Simulation summary

r²SCAN with spin–orbit coupling run on La4AuO4I3 (space group Amm2) finished: valence-band spin splitting = 29 meV, CB spin splitting = 8 meV, linear spin-splitting coefficient of the conduction band = 0.27 eV Å